compound & symmetry & functional & remark & result & experiment \\
\hline
CK2N2 & C2/m, No. 12 & r²SCAN & - & upper limit of the phonon spectrum 2098 cm⁻¹; ωLO,max at Γ 2098 cm⁻¹; mean vibrational frequency 419 cm⁻¹; Debye temperature from the mean phonon frequency 804 K; max. phononic bandgap width 721 cm⁻¹; phonon zero-point energy EZP 77.9 meV atom⁻¹ & - \\
Fe2RbSe3 & Cmcm, No. 63 & r2SCAN+rVV10 & - & upper limit of the phonon spectrum 319 cm⁻¹; mean vibrational frequency 148 cm⁻¹; Debye temperature from the mean phonon frequency 285 K; max. phononic bandgap width 0 cm⁻¹; phonon zero-point energy EZP 27.6 meV atom⁻¹; cv at 298 K 0.326 J/(g K) & - \\
CdCs2O6Se2 & R-3m, No. 166 & r²SCAN & - & upper limit of the phonon spectrum 802 cm⁻¹; ωLO,max at Γ 801 cm⁻¹; mean vibrational frequency 282 cm⁻¹; Debye temperature from the mean phonon frequency 541 K; max. phononic bandgap width 207 cm⁻¹; phonon zero-point energy EZP 52.4 meV atom⁻¹ & - \\
ordered Ge0.5Si0.5O2 & I-4, No. 82 & r²SCAN & - & upper limit of the phonon spectrum 1116 cm⁻¹; ωLO,max at Γ 1115 cm⁻¹; mean vibrational frequency 499 cm⁻¹; Debye temperature from the mean phonon frequency 957 K; max. phononic bandgap width 271 cm⁻¹; phonon zero-point energy EZP 92.8 meV atom⁻¹ & - \\
Ti2Se & Pnma & r²SCAN & - & upper limit of the phonon spectrum 327 cm⁻¹; mean vibrational frequency 210 cm⁻¹; Debye temperature from the mean phonon frequency 404 K; max. phononic bandgap width 0 cm⁻¹; phonon zero-point energy EZP 39.1 meV atom⁻¹; cv at 298 K 0.391 J/(g K) & - \\
Ge3N4 & I-43d, No. 220 & r²SCAN & - & upper limit of the phonon spectrum 884 cm⁻¹; ωLO,max at Γ 884 cm⁻¹; mean vibrational frequency 476 cm⁻¹; Debye temperature from the mean phonon frequency 913 K; max. phononic bandgap width 232 cm⁻¹; phonon zero-point energy EZP 88.5 meV atom⁻¹ & - \\
F5SbSr & Pbcm, No. 57 & r²SCAN & - & upper limit of the phonon spectrum 553 cm⁻¹; ωLO,max at Γ 553 cm⁻¹; mean vibrational frequency 231 cm⁻¹; Debye temperature from the mean phonon frequency 443 K; max. phononic bandgap width 27 cm⁻¹; phonon zero-point energy EZP 42.9 meV atom⁻¹ & - \\
ordered Ba0.5Sr0.5AgAs & P-3m1, No. 164 & r2SCAN+rVV10 & may be too low, without LO-TO splitting & upper limit of the phonon spectrum 198 cm⁻¹ & - \\
CuFSSr & P4/nmm, No. 129 & r²SCAN & - & upper limit of the phonon spectrum 400 cm⁻¹; ωLO,max at Γ 400 cm⁻¹; mean vibrational frequency 179 cm⁻¹; Debye temperature from the mean phonon frequency 344 K; max. phononic bandgap width 0 cm⁻¹; phonon zero-point energy EZP 33.3 meV atom⁻¹ & - \\
CrFeP & Pnma & r²SCAN & may be too low, without LO-TO splitting & upper limit of the phonon spectrum 480 cm⁻¹ & - \\
B5BaKO9 & P2_1/c, No. 14 & r²SCAN & - & upper limit of the phonon spectrum 1493 cm⁻¹; ωLO,max at Γ 1493 cm⁻¹; mean vibrational frequency 606 cm⁻¹; Debye temperature from the mean phonon frequency 1163 K; max. phononic bandgap width 87 cm⁻¹; phonon zero-point energy EZP 112.8 meV atom⁻¹ & - \\
P2Pd & C2/c, No. 15 & r²SCAN & - & upper limit of the phonon spectrum 490 cm⁻¹; mean vibrational frequency 281 cm⁻¹; Debye temperature from the mean phonon frequency 540 K; max. phononic bandgap width 39 cm⁻¹; phonon zero-point energy EZP 52.3 meV atom⁻¹; cv at 298 K 0.374 J/(g K) & - \\
Ba2GeTe5 & Cm, No. 8 & r2SCAN+rVV10 & - & upper limit of the phonon spectrum 245 cm⁻¹; mean vibrational frequency 91 cm⁻¹; Debye temperature from the mean phonon frequency 176 K; max. phononic bandgap width 40 cm⁻¹; phonon zero-point energy EZP 17.0 meV atom⁻¹; cv at 298 K 0.198 J/(g K) & - \\
Mn3Al9Si & P63/mmc & r²SCAN & - & upper limit of the phonon spectrum 429 cm⁻¹; mean vibrational frequency 259 cm⁻¹; Debye temperature from the mean phonon frequency 497 K; max. phononic bandgap width 30 cm⁻¹; phonon zero-point energy EZP 48.2 meV atom⁻¹; cv at 298 K 0.650 J/(g K) & - \\
MgGa2GeN4 & I-42m & r²SCAN & - & upper limit of the phonon spectrum 787 cm⁻¹; ωLO,max at Γ 787 cm⁻¹; mean vibrational frequency 434 cm⁻¹; Debye temperature from the mean phonon frequency 833 K; max. phononic bandgap width 129 cm⁻¹; phonon zero-point energy EZP 80.8 meV atom⁻¹ & - \\
BiGeKS4 & P2_1/c, No. 14 & r2SCAN+rVV10 & - & upper limit of the phonon spectrum 435 cm⁻¹; ωLO,max at Γ 434 cm⁻¹; mean vibrational frequency 181 cm⁻¹; Debye temperature from the mean phonon frequency 348 K; max. phononic bandgap width 91 cm⁻¹; phonon zero-point energy EZP 33.7 meV atom⁻¹ & - \\
Y5Ge3 & P63/mcm & r²SCAN & - & upper limit of the phonon spectrum 215 cm⁻¹; mean vibrational frequency 135 cm⁻¹; Debye temperature from the mean phonon frequency 260 K; max. phononic bandgap width 0 cm⁻¹; phonon zero-point energy EZP 25.2 meV atom⁻¹; cv at 298 K 0.290 J/(g K) & Debye temperature = 175 K (characteristic temperature) \\
Cr(Se2O5)(HSeO3) & Pnma & r2SCAN+U & - & upper limit of the phonon spectrum 3655 cm⁻¹; ωLO,max at Γ 3655 cm⁻¹ & - \\
La2GaAlO6 & C2/m & r²SCAN & - & upper limit of the phonon spectrum 745 cm⁻¹; mean vibrational frequency 343 cm⁻¹; Debye temperature from the mean phonon frequency 658 K; max. phononic bandgap width 9 cm⁻¹; phonon zero-point energy EZP 63.8 meV atom⁻¹; cv at 298 K 0.413 J/(g K) & - \\
BiO6RhSr3 & R-3c, No. 167 & r²SCAN & - & upper limit of the phonon spectrum 560 cm⁻¹; ωLO,max at Γ 560 cm⁻¹; mean vibrational frequency 264 cm⁻¹; Debye temperature from the mean phonon frequency 507 K; max. phononic bandgap width 41 cm⁻¹; phonon zero-point energy EZP 49.1 meV atom⁻¹ & - \\
NaPrTe2 & Fd-3m & r2SCAN+rVV10 & - & upper limit of the phonon spectrum 177 cm⁻¹; ωLO,max at Γ 177 cm⁻¹; mean vibrational frequency 103 cm⁻¹; Debye temperature from the mean phonon frequency 197 K; max. phononic bandgap width 0 cm⁻¹; phonon zero-point energy EZP 19.1 meV atom⁻¹ & - \\
Ag4GeP10 & R3m, No. 160 & r²SCAN & - & upper limit of the phonon spectrum 499 cm⁻¹; mean vibrational frequency 240 cm⁻¹; Debye temperature from the mean phonon frequency 461 K; max. phononic bandgap width 43 cm⁻¹; phonon zero-point energy EZP 44.7 meV atom⁻¹; cv at 298 K 0.400 J/(g K) & - \\
KNbS2 & P6_3/mmc, No. 194 & r²SCAN & - & upper limit of the phonon spectrum 410 cm⁻¹; ωLO,max at Γ 410 cm⁻¹; mean vibrational frequency 231 cm⁻¹; Debye temperature from the mean phonon frequency 444 K; max. phononic bandgap width 29 cm⁻¹; phonon zero-point energy EZP 43.0 meV atom⁻¹ & - \\
Al2MnSSe3 & P1, No. 1 & r²SCAN & - & upper limit of the phonon spectrum 449 cm⁻¹; ωLO,max at Γ 449 cm⁻¹; mean vibrational frequency 211 cm⁻¹; Debye temperature from the mean phonon frequency 406 K; max. phononic bandgap width 38 cm⁻¹; phonon zero-point energy EZP 39.3 meV atom⁻¹ & - \\
InAlTe3 & Cc & r2SCAN+rVV10 & - & upper limit of the phonon spectrum 363 cm⁻¹; ωLO,max at Γ 362 cm⁻¹; mean vibrational frequency 138 cm⁻¹; Debye temperature from the mean phonon frequency 264 K; max. phononic bandgap width 64 cm⁻¹; phonon zero-point energy EZP 25.6 meV atom⁻¹ & - \\
CdO6Rb2Se2 & R-3m, No. 166 & r²SCAN & - & upper limit of the phonon spectrum 814 cm⁻¹; ωLO,max at Γ 814 cm⁻¹; mean vibrational frequency 288 cm⁻¹; Debye temperature from the mean phonon frequency 553 K; max. phononic bandgap width 212 cm⁻¹; phonon zero-point energy EZP 53.6 meV atom⁻¹ & - \\
hexagonal Ce2O3 & - & r2SCAN+U & - & upper limit of the phonon spectrum 539 cm⁻¹; ωLO,max at Γ 539 cm⁻¹; mean vibrational frequency 253 cm⁻¹; Debye temperature from the mean phonon frequency 485 K; max. phononic bandgap width 0 cm⁻¹; phonon zero-point energy EZP 47.0 meV atom⁻¹ & - \\
BaF4Mn & Cmc2_1, No. 36 & r2SCAN+U & - & upper limit of the phonon spectrum 471 cm⁻¹; ωLO,max at Γ 470 cm⁻¹; mean vibrational frequency 209 cm⁻¹; Debye temperature from the mean phonon frequency 401 K; max. phononic bandgap width 0 cm⁻¹; phonon zero-point energy EZP 38.9 meV atom⁻¹ & - \\
CdCuF4 & I4/mcm, No. 140 & r²SCAN & - & upper limit of the phonon spectrum 557 cm⁻¹; ωLO,max at Γ 544 cm⁻¹; mean vibrational frequency 253 cm⁻¹; Debye temperature from the mean phonon frequency 485 K; max. phononic bandgap width 30 cm⁻¹; phonon zero-point energy EZP 47.0 meV atom⁻¹ & - \\
Pu2(CN2)3 & C2/m & r²SCAN & - & upper limit of the phonon spectrum 2202 cm⁻¹; ωLO,max at Γ 2202 cm⁻¹; mean vibrational frequency 552 cm⁻¹; Debye temperature from the mean phonon frequency 1060 K; max. phononic bandgap width 645 cm⁻¹; phonon zero-point energy EZP 102.7 meV atom⁻¹ & - \\
Br10CoEr6 & P-1, No. 2 & r2SCAN+rVV10 & may be too low, without LO-TO splitting & upper limit of the phonon spectrum 279 cm⁻¹ & - \\
Ir3S8 & R-3, No. 148 & r²SCAN & may be too low, without LO-TO splitting & upper limit of the phonon spectrum 442 cm⁻¹ & - \\